Mg8NiSn2 (space group Immm) by r2SCAN => reflectivity (450 nm) 72 %, reflectivity (550 nm) 70 %, reflectivity (633 nm) 69 %, reflectivity (650 nm) 68 %
Sc6C2SeS3 (space group C2/m) by r2SCAN => reflectivity (450 nm) 28 %, reflectivity (550 nm) 30 %, reflectivity (633 nm) 23 %, reflectivity (650 nm) 22 %
AsSc8Se3Te4 (space group R-3m, no. 166) by r2SCAN => reflectivity (450 nm) 24 %, reflectivity (550 nm) 25 %, reflectivity (633 nm) 33 %, reflectivity (650 nm) 35 %
Ca3IrIn (space group Fmmm) by r2SCAN => reflectivity (450 nm) 46 %, reflectivity (550 nm) 57 %, reflectivity (633 nm) 60 %, reflectivity (650 nm) 61 %
LiMgPdSn-type CoFeMnSi by r2SCAN => reflectivity (450 nm) 54 %, reflectivity (550 nm) 44 %, reflectivity (633 nm) 45 %, reflectivity (650 nm) 45 %
nickel tin antimonide (Ni6SnSb) (space group Pmm2, no. 25) by r2SCAN => reflectivity (450 nm) 41 %, reflectivity (550 nm) 53 %, reflectivity (633 nm) 58 %, reflectivity (650 nm) 59 %
intermetallic Ca3Zn2Ga9 (space group Immm, no. 71) by r2SCAN => reflectivity (450 nm) 64 %, reflectivity (550 nm) 65 %, reflectivity (633 nm) 61 %, reflectivity (650 nm) 60 %
intermetallic NiAu3 (space group P4/mmm, no. 123) by r2SCAN => reflectivity (450 nm) 57 %, reflectivity (550 nm) 63 %, reflectivity (633 nm) 67 %, reflectivity (650 nm) 68 %
intermetallic AgAu4Zn3 (space group I4/mmm, no. 139) by r2SCAN => reflectivity (450 nm) 67 %, reflectivity (550 nm) 75 %, reflectivity (633 nm) 81 %, reflectivity (650 nm) 82 %
intermetallic CaNiSn2 (space group Cmcm, no. 63) by r2SCAN => reflectivity (450 nm) 51 %, reflectivity (550 nm) 49 %, reflectivity (633 nm) 52 %, reflectivity (650 nm) 52 %
calcium cobalt rhodium boride (Ca2Co3Rh2B4) (space group Fmmm, no. 69) by r2SCAN => reflectivity (450 nm) 47 %, reflectivity (550 nm) 53 %, reflectivity (633 nm) 55 %, reflectivity (650 nm) 55 %
magnesium nickel germanide (Mg2Ni2Ge) (space group Immm, no. 71) by r2SCAN => reflectivity (450 nm) 46 %, reflectivity (550 nm) 51 %, reflectivity (633 nm) 55 %, reflectivity (650 nm) 55 %